First-principles data

- InBN2 (Cmm2): rev-vdW-DF2 heat of formation 0.03 eV/atom
- W2NbGe2Si4 (C2/m): WC (remark: doubtful: it includes the strain energy of another functional's geometry) heat of formation -0.34 eV/atom
- ordered Cd0.8Hg0.2Se (R3m): PW91 heat of formation -0.57 eV/atom
- PdPt3Ge2Si2 (Pm): GGA-PBEsol (remark: doubtful: it includes the strain energy of another functional's geometry) heat of formation -0.60 eV/atom
- GeSnO4 (P21): r2SCAN meta-GGA (remark: doubtful: it includes the strain energy of another functional's geometry) heat of formation -1.58 eV/atom
- TaNSe (P21/c): MS2 (remark: doubtful: it includes the strain energy of another functional's geometry) heat of formation -0.71 eV/atom
- CdSc2O4 (cadmium scandium oxide) (I-4): SevenNet-l3i5 (machine-learned potential) heat of formation -2.59 eV/atom
- In2AlPSb2 (P3m1): rSCAN (remark: doubtful: it includes the strain energy of another functional's geometry) heat of formation -0.28 eV/atom
- TaNiAl (Amm2): GGA-PBE heat of formation -0.42 eV/atom
- Bi2As4Se6Te3, 2D form: GGA-PBE heat of formation -0.11 eV/atom
- ordered LiTa0.5Nb0.5O3 (Cm): GGA-PBE heat of formation -2.59 eV/atom
- tungsten trisulfide (WS3) (P4/nmm): PET-OMat-S (machine-learned potential) (remark: doubtful: it includes the strain energy of another functional's geometry) heat of formation -0.07 eV/atom